Simulation summary

HSE06 run on Zn₀.₂₅Mg₀.₇₅SiP₂ [I4̄2d], substitutionally disordered alloy finished: calculated E_gap = 2.01 eV
r2SCAN run on Al1 Hf5 Sn2 [I4/mcm], (110) facet, terminated by Hf₂Sn₂ over 2 Hf and, on the other side, terminated by 2 Hf over Sn finished: average surface energy = 1.70 J m⁻², mean tensile surface stress averaged over in-plane directions = 2.2 N/m
r2SCAN run on CaPtSi3 [I4mm] finished: mean atomic volume = 17.6 A^3/atom
r²SCAN+rVV10 with HSE06 band edges run on As2 S2 Se1 [P2₁/c], Sᵢ center finished: ZPL position for electron capture by a center of charge +1 = 1.57 eV, E_rel (e⁻ capture at q = +1) = 0.25 eV, average phonon energy ⟨ħω⟩ for electron trapping at a defect of charge +1 = 23 meV, Huang–Rhys factor S (lower bound, electron capture, q = +1) = 10.6, configuration-coordinate crossing-point barrier for electron capture by the +1 charge state = 1.77 eV, peak emission energy Eem for electron capture at charge +1 (if radiative) = 1.32 eV
r2SCAN run on YCuAl [P-62m], (10-10) surface, ending in Y over Cu finished: E_surf = 1.53 J m⁻²
r²SCAN+rVV10 run on CuAlTeSe [I4̄2d], substitutionally disordered alloy finished: mixing energy per atom (ΔE_mix) = 20.6 meV atom⁻¹, symmetric Margules parameter W = 0.165 eV per shared site, calculated density = 5.12 g cm⁻³, departure of the cell volume from Vegard's law (positive if larger) = 0.0 %
HSE06 run on Cd2 O3 Zn1 [Imm2], F_O center, Wyckoff 4d, x = 0, y = 0.15, z = 0.78 (remark: further charges may be stable) finished: E(0/+1) - E_VBM = 1.25 eV, E_CBM - E(0/+1) = 0.01 eV
r2SCAN run on La2O3 [P-3m1], Ru migration by the interstitial mechanism, hexagonal, charge +1, unpaired electrons: 1 finished: barrier to migration along the (0 0 1) plane = 2.01 eV, upper bound to the energy barrier for migration in three dimensions = 2.59 eV
r2SCAN run on Al7 Au3 Nd1 [R3̄c], (0001) facet, terminated by half a layer of Nd over 3 Al finished: tensile surface stress τ averaged over in-plane directions = 1.2 N/m
r2SCAN run on Ba3Te4O11 [P-1], (01-1) surface, ending in O over O, half a plane of O, Te and Te finished: Δz of surface O (positive away from the slab center) = -0.31 Å
r2SCAN run on GaVO4 [C2/m] finished: E_hull = 24 meV atom⁻¹, cohesion energy = 5.45 eV/atom, calculated density = 4.52 g cm⁻³
r²SCAN+rVV10 with HSE06 band edges run on ordered Hg₀.₂₅Zn₀.₇₅Te [Pmn2₁], Teᵢ center finished: ZPL position for electron capture by a center of charge +1 = 1.29 eV, E_rel (e⁻ capture at q = +1) = 0.29 eV, average phonon energy ⟨ħω⟩ for electron trapping at a defect of charge +1 = 12 meV, Huang–Rhys factor S (lower bound, electron capture, q = +1) = 25.6, configuration-coordinate crossing-point barrier for electron capture by the +1 charge state = 0.84 eV, peak emission energy Eem for electron capture at charge +1 (if radiative) = 1.00 eV
r²SCAN+rVV10 with HSE06 band edges run on Be1 Cd3 Te4 [P4̄3m], Li_Be center, growth conditions giving the lowest defect formation energy finished: defect formation energy ΔHD,q (q = +1, EF = EV) = 1.31 eV, defect formation energy ΔHD,q (q = 0, EF = EV) = 0.70 eV, defect formation energy ΔHD,q (q = -1, EF = EV) = 0.83 eV
r²SCAN+rVV10 with HSE06 band edges run on H10 N6 P2 S1 [P2₁/c], V_S center, atomic chemical potentials pinned by the products of host decomposition finished: ΔHf (EF = E_VBM + Eg/2) = 1.25 eV
r²SCAN+rVV10 run on Ac1 Cl1 H1 I1 [R3m] finished: energy per unit area required to peel a layer from the bulk = 12.0 meV Å⁻², E_exfol/atom = 48 meV atom⁻¹, vacuum level difference between the two sides of the monolayer = 0.27 eV
r²SCAN+U run on Mn1 O4 V1 [Imma], (112) facet, terminated by half a layer of O over half a layer of Mn, half a layer of O and O finished: Δz of surface O (positive away from the slab center) = -0.01 Å